| crystal | symmetry | system | theory | E(ε) − E(0) [meV/atom] | average in-plane normal stress (+ tensile, − compressive) [GPa] |
|---|---|---|---|---|---|
| AgF₆Fr₂Ga | Fm3̄m, #225 | -1.5% (111) biaxial strain | PET-MAD-S 1.6 (machine-learned potential) | 1.425 | -1.024 |
| ordered Ga₀.₅In₀.₅As₀.₅Sb₀.₅ | P3m1, #156 | +1.5% (112̄0) biaxial strain | r2SCAN | 4.235 | 1.603 |
| Cl₅F₃Pd₂ | Cm, #8 | -1.2% (001) biaxial strain | r2SCAN | 1.313 | -0.909 |
| AgAl₂CuO₄ | P6̄m2, #187 | -2.4% (0001) biaxial strain | r2SCAN | 15.36 | -10.32 |